Within r2SCAN ΔSCF on r2SCAN+rVV10 geometries, a surface Ni atom (bonded to H and 4 Si, and to Al of the adsorbate; 0.2 Å above the adsorbate-free surface's top heavy atom) beside reacted AlMe3 (split into C2H6Al (on Ni and Si) and CH3 (on Si)) on bare Pnma-NiSi(010) (shortest cell edge along b) (coverage 0.89 per nm²) (remark: its lab check passed, but had no case like this; the thin slab distorts; the surface is metastable, as it has a lower form; its calibration, in a metal, may not carry over; other products may be lower) is found to have a Ni 2p3/2 BE (vs. E_F, one-point calibration to experiment) of 853.34 eV.